First-principles data

HSE06+BSE run on CaZrPb2O6 (F-43m) finished: median energy of optical excitations = 6.311 eV
SCAN+rVV10 run on CuCNS (P63mc) finished: median energy of optical excitations = 5.504 eV